Computed values

We ran r2SCAN+rVV10 on monoclinic Na<sub>2</sub>Pb<sub>3</sub>S<sub>4</sub> (space group C2/m) and found that its formation energy is -0.84 eV atom⁻¹.

We ran r2SCAN+rVV10 on CsMgBr3 (space group P63/mmc) and found that its formation energy is -1.91 eV atom⁻¹.